Fe1 Nb1 O4 (C2/m), start: r²SCAN; spin-polarised G₀W₀@r2SCAN; lowest empty d level relative to the conduction band minimum (G0W0 on top of r²SCAN) 0.00 eV
BiMg2FeO6 (R3), start: r²SCAN; spin-polarised G₀W₀@r2SCAN; lowest empty d level relative to the conduction band minimum (G0W0 on top of r²SCAN) 0.42 eV
Ca1 O5 V3 (Cmcm), start: r²SCAN; spin-polarised G₀W₀@r2SCAN; lowest empty d level relative to the conduction band minimum (G0W0 on top of r²SCAN) 0.00 eV
F5 Na2 Pd1 (C2/m), start: r²SCAN; spin-polarised G₀W₀@r2SCAN; lowest empty d level relative to the conduction band minimum (G0W0 on top of r²SCAN) 0.00 eV